Calculated properties

* monoclinic ScAl$_{7}$N$_{8}$ in Cm, no. 8, substitutional lithium impurity at the aluminum site ($\mathrm{Li_{Al}}$), ordered alloy, Wyckoff position 2a, coordinated by 4 N at an average distance of 1.91 Å: DD-RSH-CAM (remark: a lower state may be missing) emission width at 300 K (electron capture at charge -1) 0.60 eV
* cubic Mg$_{3}$CdTe$_{4}$ in P-43m, no. 215, substitutional arsenic impurity at the cadmium site ($\mathrm{As_{Cd}}$), atomically ordered alloy: DD-RSH-CAM emission width at 300 K (hole capture at charge 0) 0.53 eV
* alpha-beryllium oxide, substitutional rhenium impurity at the beryllium site ($\mathrm{Re_{Be}}$): DD-RSH-CAM emission width at 300 K (hole capture at charge 0) 0.89 eV
* HZO (HfZrO$_{4}$) in P2$_{1}$, no. 4, substitutional silver impurity at the hafnium site ($\mathrm{Ag_{Hf}}$), atomically ordered alloy: DFT-HSE06 emission width at 300 K (electron capture at charge -2) 0.66 eV